HSE06 ΔSCF on r2SCAN+rVV10 geometries gives a Si atom (in Cl5Si2; bonded to 2 Cl and Si, and to As of the surface) of reacted Si2Cl6 (split into Cl5Si2 (on As) and Cl (on Ga)) on clean In0.5Ga0.5As(110) surface (surface concentration Γ = 0.69 nm⁻²) (remark: not checked against measurements; the alloy is an ordered stand-in; other products may be lower) a Si 2p3/2 binding energy minus that of Si bonded to 3 Cl and Si in gaseous Si2Cl6 of -2.31 eV.

PBEsol ΔSCF on r2SCAN+rVV10 geometries gives a Si atom (bonded to 2 H, and to O of the surface) of intact adsorbed SiH2 on SiO2(0001) (α-quartz, 9.7 geminal silanols/nm²) (surface concentration Γ = 0.70 nm⁻²) (remark: not checked against measurements) a Si 2p3/2 XPS peak shift in binding energy, referenced to Si with 2 bonded H neighbours in SiH2 vapour of -2.67 eV.

HSE06 ΔSCF on r2SCAN+rVV10 geometries gives a Si atom (in a molecule with no bond to the surface; bonded to N and 3 C) of intact adsorbed SiMe3(NMe2) on a-Si3N4 with 4.3 NH2 sites and 4.3 NH sites per nm² of surface (surface concentration Γ = 0.86 nm⁻²) (remark: not checked against measurements; one small patch, and a learned potential made the glass; the surface is metastable, as it has a lower form) a Si 2p3/2 BE shift relative to gas-phase TMSDMA (Si bonded to N and 3 C) of -0.60 eV.

r2SCAN ΔSCF on r2SCAN+rVV10 geometries predicts that a Si atom (in Cl2Si; bonded to 2 Cl, and to Cl and Si of the surface) of reacted SiCl2 (turned into Cl3Si (with Cl from the slab, on Si)) on Si(100)-(2×1), with one Cl on each dimer atom (coverage 0.85 per nm²) (remark: not checked against measurements; other products may be lower) has a Si 2p3/2 XPS peak shift in binding energy, referenced to Si with 2 bonded Cl neighbours in SiCl2 vapour of -1.53 eV, a Si 2p3/2 CLS in the initial-state approximation, relative to Si bonded to 2 Cl in an isolated SiCl2 molecule of 1.01 eV and a screening term in ΔE_B(Si 2p3/2) relative to Si bound to 2 Cl in SiCl2(g) of -2.54 eV.

r2SCAN ΔSCF on r2SCAN+rVV10 geometries predicts that a Si atom (in ClH2Si; bonded to 2 H and Cl, and to O of the surface) of reacted SiH2Cl2 (split into ClH2Si (on O) and Cl (on Ta)) on OH-terminated amorphous Ta2O5 (4.7 OH nm⁻²) (surface concentration Γ = 0.79 nm⁻²) (remark: not checked against measurements; one small patch, and a learned potential made the glass; the surface is metastable, as it has a lower form; other products may be lower) has a Si 2p3/2 binding energy shift with respect to Si bound to 2 H and 2 Cl atoms in gaseous SiH2Cl2 of -2.14 eV, a ΔE_initial(Si 2p3/2) relative to Si bonded to 2 H and 2 Cl in SiH2Cl2(g) of -1.07 eV and a ΔBE_final(Si 2p3/2) (screening term, vs Si bonded to 2 H and 2 Cl in gas-phase SiH2Cl2) of -1.07 eV.

PBEsol ΔSCF on r2SCAN+rVV10 geometries gives a Si atom (in SiH3; bonded to 3 H, and to O of the surface) of reacted trisilylamine (split into H6NSi2 (on Hf) and SiH3 (on O)) on fluorinated (001)-oriented m-HfO2 slab with 7.6 bridge-bonded F atoms per nm² (surface concentration Γ = 0.95 nm⁻²) (remark: not checked against measurements; one of several forms of this termination; the surface is metastable, as it has a lower form; other products may be lower) a Si 2p3/2 binding energy shift relative to Si bonded to 3 H and N in gas-phase SiH3(NSi2H6) of 0.15 eV.

PBEsol ΔSCF on r2SCAN+rVV10 geometries gives a Si atom (in Cl5Si2; bonded to 2 Cl and Si, and to P of the surface) of reacted Si2Cl6 (split into Cl5Si2 (on P) and Cl (on In)) on clean InP(110) surface (surface concentration Γ = 0.68 nm⁻²) (remark: not checked against measurements; other products may be lower) a Si 2p3/2 binding energy minus that of Si bonded to 3 Cl and Si in gaseous Si2Cl6 of -2.14 eV.